We ran LAK on C40 CrSi2 (at 15 GPa) and found that its calculated band gap is 0.77 eV. In experiments on CrSi2 (P6222) at ambient pressure, the band gap is 0.3 eV (approximate).

We ran PET-MAD-S 1.6 (machine-learned potential) on VTa2N3 [P6_3/mmc] and found that its energy of formation is -1.13 eV/atom.

We ran hybrid DFT (HSE06) on MnLa3Sb [P4mm] (remark: without LO-TO splitting) and found that its top optical phonon is 315 cm-1.

We ran HISS on RhMo3Ti4 [Pmmm] and found that its density of states within about 0.2 eV of the Fermi level is 0.971 states/eV per atom.

When HfCdO3 [R-3] (+2.4% biaxial strain in the (10-10) plane) is calculated with PET-OMAD-S (machine-learned potential) (remark: without LO-TO splitting), the top optical phonon is 625 cm-1.

When Ga4HgAs4Se [R3m] is calculated with PET-OMAD-S+D3(BJ) (machine-learned potential) (remark: without LO-TO splitting), the top optical phonon is 272 cm-1.

We ran DD-PBE0 on Na2KPOS3 [Cm] (at 1 GPa) and found that its calculated smallest direct gap is 5.495 eV.

When HgHfPd [P4/nmm] is calculated with DFT-PBEsol, the bulk modulus is 113 GPa.

When Ir5Re [Cmmm] (-1.5% biaxial strain in the (001) plane) is calculated with DFT (r2SCAN), the density of states within about 0.2 eV of the Fermi level is 0.724 states/eV per atom, the energy relative to the unstrained cell is 14.52 meV/atom and the mean in-plane stress, positive in tension is -11.17 GPa.

We ran DFT-PBEsol on Sn3Ge2Si [Imm2] and found that its bulk modulus is 55 GPa.

We ran B1WC on Al4ScSb5 [I-4] and found that its calculated smallest direct gap is 2.209 eV.

We ran DFT (r2SCAN) on ZnHg3W2O8 [P1] and found that its mean electron mass is 1.20 m_e.

We ran PET-OMat-S (machine-learned potential) on HfZr2NbN4 [P3m1] and found that its shear modulus (Hill average) is 140.1 GPa, its Young's modulus (Hill average) is 354.6 GPa, its elastic constant C11 is 464.8 GPa, its elastic constant C12 is 146.3 GPa, its elastic constant C13 is 141.2 GPa and its elastic constant C33 is 483.5 GPa.

When 2H delafossite AlAgO2 (+3% uniaxial strain along [0001], other dimensions held) is calculated with WC, the calculated smallest direct gap is 1.966 eV.

We ran HSEsol on α′-Ag3In [Pm-3m] and found that its calculated band gap is 0.00 eV.

We ran r2SCAN+rVV10 on h-BN and found that its lattice constant a is 2.501 Å, its density is 2.332 g/cm³, its mean distance to the nearest neighbour is 1.444 Å, its shortest distance from B to its first shell of neighbours is 1.444 Å and its longest distance from B to its first shell of neighbours is 1.444 Å. As measured, it has a = 2.504, c = 6.661 Å (hexagonal (h-BN)) and a density of 2.25 g/cm³ (graphite-like, crystal specific gravity).

We ran hybrid DFT (HSE06) on Ni3WTi4 [P4/mmm] and found that its lowest optical phonon at the zone centre (negative if imaginary) is 64.51 cm⁻¹.

We ran DFT-PBEsol on ordered Sr0.25Ca0.75S [P4/mmm] (+1.5% uniaxial strain along [110], other dimensions held) and found that its calculated smallest direct gap is 2.215 eV.

When ordered ScSb0.2P0.8 [Immm] (on the lattice of Y5SbP4) is calculated with DFT (r2SCAN), the mean distance to the nearest neighbour is 2.808 Å and the mean distance from the Sc site to its 6 nearest neighbours is 2.899 Å.

When Ga3P2As [Imm2] is calculated with DFT (r2SCAN), the density is 4.558 g/cm³, the mean distance to the nearest neighbour is 2.372 Å, the lattice constant a is 3.904 Å, the lattice constant b is 11.71 Å, the lattice constant c is 5.517 Å and the mean distance from the Ga site to its 4 nearest neighbours is 2.390 Å.

When Zr2C [Fd-3m] (on the lattice of Ti2C) is calculated with r2SCAN+SOC, the calculated band gap is 0.00 eV.

We ran hybrid DFT (HSE06) on Cd2BeSTe2 [P6_3mc] and found that its calculated smallest direct gap is 1.186 eV.

We ran HSE06+D3 on bcc SF6 (at 2 GPa) and found that its calculated band gap is 9.37 eV.

When K4ZnSb2 [R-3m] is calculated with AK13, the mean electron mass is 3.68 m_e.

When Sc2SrS4 [I422] is calculated with DFT (r2SCAN), the lowest optical phonon at the zone centre (negative if imaginary) is 47.67 cm⁻¹, the mean electronic relative permittivity is 4.951, the long-wavelength refractive index (mean over directions) is 2.225 and the birefringence (extraordinary less ordinary index) is 0.221.

When AlInCu2OSe3 [P1] is calculated with r2SCAN+D3(BJ) (remark: doubtful: it includes the strain energy of another functional's geometry), the energy of formation is -0.82 eV/atom.

We ran MS-PBEl on IrRh5 [P4/mmm] and found that its density of states within about 0.2 eV of the Fermi level is 1.133 states/eV per atom.

When GaAlSc4N2 [P-6m2] is calculated with DFT-PBEsol, the energy of formation is -1.26 eV/atom.

When Ti3NbSb2P2 [P3m1] (+3% uniaxial strain along [0001]) is calculated with DFT (r2SCAN), the lattice constant a is 3.621 Å, the lattice constant c is 12.94 Å, the density is 6.123 g/cm³, the mean distance to the nearest neighbour is 2.549 Å, the shortest distance from P to its first shell of neighbours is 2.428 Å and the longest distance from P to its first shell of neighbours is 2.480 Å.

We ran rVV10 on 4H-SnS2 [P63mc] (+3.6% shear strain between [0001] and [1-100]) and found that its lowest optical phonon at the zone centre (negative if imaginary) is 25.99 cm⁻¹.

We ran DFT (LDA) on NbTaSi3C5 [P3m1] and found that its volume is 11.6 Å³/atom.

We ran DFT-PBEsol on Ni2Nb [P6/mmm] and found that its density of states within about 0.2 eV of the Fermi level is 1.415 states/eV per atom, its mean Fermi velocity is 3.090 10⁵ m/s, its shear modulus (Hill average) is 45.67 GPa, its Young's modulus (Hill average) is 128.1 GPa, its elastic constant C11 is 318.2 GPa and its elastic constant C12 is 224.9 GPa.